Calculated properties

Task: estimate the r²SCAN with a full core hole result for the mean spectrum of 32 random O atoms in non-crystalline In2O3 (defect-free, 1 eV broadening, energy scale calibrated to ZnO's measured peak) (remark: not checked against measurements; a learned potential made the glass).
Answer: oxygen K-edge photoabsorption cross section at peak 1 of 2 1.01 Mb and cross section at the 2nd of 2 maxima in the O K-edge NEXAFS 0.74 Mb

Q: What does HSE06-D3(BJ)//r²SCAN+rVV10 give for the etch step (*Ge)SiCl3 + *Ge-Cl → *Ge-*Ge + SiCl4(g) (SiCl4 leaving, with a neighbour's Cl; once the site has reacted with 2 Cl2; Ge in place of three of the site's Si neighbours) on Si(100)-(2×1):Cl with one Cl on each dimer atom (1.18 nm² cell) (remark: r2SCAN+rVV10 missed its lab check on desorption; includes the strain of a crowded layer; other bonds change too)?
A: The ΔEr for forming the separated products is -0.68 eV.

Q: What does ωB97M-V//ωB97X-D3(BJ) give for the gas-phase dissociation Si(NC4H8)⁻ → Si⁻ + NC4H8 (ligand: pyrrolidino) (remark: not checked against measurements; a ground state's spin is unsure)?
A: The 0 K dissociation energy is 2.69 eV.

Q: What does LAK give for RuHfGe (#189) (r2SCAN structure)?
A: The ρλ along the a axis at constant λ is 57.2 ×10⁻¹⁶ Ω m², the resistivity–mean free path product for transport along c, constant-λ approximation is 7.09 ×10⁻¹⁶ Ω m² and the ρ×λ figure of merit (constant mean free path, from the isotropic average of the conductivity tensor) is 17.0 ×10⁻¹⁶ Ω m².

Task: estimate the r²SCAN+rVV10 result for a 4-atom Sn cluster on TiN(111), with a full layer of NH in the places of the next N (unreacted with the surface) (remark: this method missed its lab check; a lower flat form between the capping groups may have been missed; an idealized termination).
Answer: energy of the heaped or upright form less the flat-lying form 0.01 eV

Q: What does scalar-relativistic MP2 give for an isolated pair of neutral N and Cu atoms (lowest electronic state found, head-on collision, by centre-of-mass energy) (remark: not checked against measurements)?
A: The internuclear separation at closest approach for E = 1000 eV is 0.3703 angstrom and the internuclear separation at closest approach for E = 3000 eV is 0.2289 angstrom.

Q: What does r²SCAN+rVV10 on rev-vdW-DF2 geometries give for an ordered monolayer of the carboxylic acid C13H10O2 (R-COOH → RCOO* + ½ H2, R = biphenyl-4-yl) on clean Cu(111) (4.55 molecules per nm², 2 per cell) (remark: not checked against measurements)?
A: The energy change per molecule on reaction of the gas with the uncoated surface (negative if energy is released) is -1.51 eV and the work function of the surface without the monolayer is 4.96 eV.

Task: estimate the rev-vdW-DF2 result for Si_B defect in a freestanding h-BN monolayer (remark: the conduction band edge is a weakly bound state; such values missed their lab check).
Answer: donor ionization energy (1+/0) 3.48 eV and Ec − ε(0/1-) 0.98 eV

Q: What does HSE06-D3(BJ)//r²SCAN+rVV10 give for the reaction [C2H2N3]* + Ru(tmm)(CO)3 → [C2H2N3]Ru(tmm)(CO)2* + CO (Ru(tmm)(CO)3 = tricarbonyl(trimethylenemethane)ruthenium) at a full inhibitor layer of 1,2,4-triazole (bound by triazole + OH* → C2H2N3* + H2O; 3.4 per nm²), less one molecule per cell, on amorphous SiO2 with 4.1 OH/nm² (1.45 nm² cell) (remark: not checked against measurements; from a constrained structure, not a true saddle; one patch of a glass that a learned potential made; the slab has a lower form)?
A: The saddle-point energy relative to the isolated reactants is 1.37 eV and the activation barrier relative to the adsorbed state is 2.06 eV.

Task: estimate the r²SCAN on r²SCAN+rVV10 geometries result for a free-standing (112) film of 12 cation layers cut from tetragonal (P42/nmc) HfO2 (indexed on a 3.6 × 3.6 × 5.2 Å cell, bare, held to its symmetry) (remark: not checked against measurements; keeps its phase only while its symmetry is held).
Answer: E_surf (mean of both faces) 1.84 J m⁻², energy above the bulk monoclinic (P21/c) polymorph 495.8 meV per cation and absolute value of the vacuum-level discontinuity across the film 0.00 eV

Q: What does r²SCAN+rVV10 with PBEsol's Born charges and ε∞ give for a TiO2/SiO2 superlattice (rutile phase, (101) stacking) (1 and 3 cation planes in turn, stress-free, space group P21, the ideal rutile cell's axes, single domain at 0 K and fixed strain) (remark: this method missed its lab check; functionals disagree on how polar it is; the cell is polar, so this may be a frozen ferroelectric's response; undoped rutile TiO2 comes out much too soft)?
A: The static relative permittivity εr (lowest principal value) is 15.0, the second-largest principal static dielectric constant is 76.7 and the ε_static (largest eigenvalue) is 374.

Q: What does HSE06 (relaxed in HSE06) give for H_i in a-In-Ga-Zn-O (In:Ga:Zn = 2:3:1) (174-atom sample no. 4, Fermi level at the conduction band minimum, against ½H2) (remark: a learned potential made the glass; not checked against measurements)?
A: The formation energy of the energetically most favourable site, charge +1 is -1.02 eV and the formation energy at the most stable site in charge state -1 (hydride only at charge -1) is 0.67 eV.

Q: What does PBE0-D3(BJ)//ωB97X-D3(BJ) give for the gas-phase dissociative ionization e⁻ + ZnMe(hfac) → ZnMe⁺ + hfac + 2 e⁻ (hfac: hexafluoroacetylacetonato) (remark: not checked against measurements)?
A: The thermodynamic threshold energy at 0 K is 11.67 eV.

Q: What does scalar-relativistic ωB97M-V give for an isolated S⁰–Pd⁰ atom pair (lowest electronic state found, spin-unrestricted) (remark: unlike r2SCAN's)?
A: The number of spin-up minus spin-down electrons with the atoms 0.9 Å apart is 0.00.

Task: estimate the r²SCAN-D4//PBE0-D3(BJ) result for the gas-phase reaction GaH2(SiMe3) → GaH2 + SiMe3 (remark: not checked against measurements).
Answer: enthalpy of bond dissociation at 298 K 267.6 kJ/mol

Q: What does HSE06 on r²SCAN+rVV10 geometries give for antipolar orthorhombic (Pbca) HfO2 with Al on 12.5% of the cation sites and compensating vacancies on 3.12% of the O sites (stress-free, one quasi-random Hf28Al4O62 cell) (remark: not checked against measurements; a more distorted form of the stress-free polar phase is lower)?
A: The E − E_Pca2_1 is 12.9 meV per formula unit.

Task: estimate the r2SCAN meta-GGA result for a ruthenium dopant on a titanium site (RuTi) in rutile TiO2 (#136) (remark: the spin is unsure).
Answer: unpaired electron count at charge +4 0.0, unpaired electron count at charge +3 1, unpaired electron count at charge +2 2, unpaired electron count at charge +1 3, unpaired electron count at charge 0 2 and unpaired electron count at charge -1 1

Task: estimate the r2SCAN meta-GGA result for ZrO2 with the monoclinic P21/c structure and dual cation substitution by La (6.25%) and Ta (6.25%) (stress-free, one quasi-random Zr28La2Ta2O64 cell) (remark: not checked against measurements).
Answer: theoretical band gap Eg (counting any defect levels) 4.01 eV

Q: What does PBE0-D3(BJ)/SMD//B3LYP-D4 with no outer waters give for the displacement of H2O from [V(H2O)6]³⁺ by NH3 to form [V(NH3)(H2O)5]³⁺ in aqueous solution (remark: the same calculation in ωB97M-V/SMD missed its lab check; the method's mean absolute error on like measurements is 8.8 log units)?
A: The binding constant expressed as log10 K at 25 °C is 6.8.

Task: estimate the scalar-relativistic LDA result for an isolated Ne⁰–Re⁰ atom pair (lowest electronic state found, relative to the separate atoms) (remark: not checked against measurements; lacks spin-orbit coupling, which matters here).
Answer: interatomic potential at 2.6 Å 0.131 eV, interatomic potential at 2.8 Å 0.038 eV, interatomic potential at 3 Å -0.006 eV and interatomic potential at 3.25 Å -0.027 eV

Q: What does scalar-relativistic r²SCAN give for an isolated Ti⁰–Ru⁰ atom pair (lowest electronic state found, spin-unrestricted)?
A: The number of spin-up minus spin-down electrons with the atoms 1.4 Å apart is 0.00, the number of spin-up minus spin-down electrons with the atoms 1.5 Å apart is 0.00 and the number of spin-up minus spin-down electrons with the atoms 1.6 Å apart is 0.00.

Q: What does ωB97X-D3(BJ) give for gaseous Ir(OAc)⁺ (doublet, cation of: (acetato)iridium)?
A: The Ir–O interatomic distance (central atom to ligand) is 1.980 angstrom and the O–Ir–O valence angle is 65 deg.

Task: estimate the rev-vdW-DF2 result for Cl on Se's site in free-standing monolayer WSe2 (2H) under 4% biaxial tension (remark: depends on the cell's size; not checked against measurements).
Answer: neutral-state formation energy with gaseous Cl2 and solid selenium as the reference phases 0.87 eV

Q: What does ωB97M-V//ωB97X-D3(BJ) give for gas-phase IrOCl3 fragmenting into IrOCl2 and atomic chlorine (remark: not checked against measurements)?
A: The bond dissociation energy at 0 K is 2.00 eV.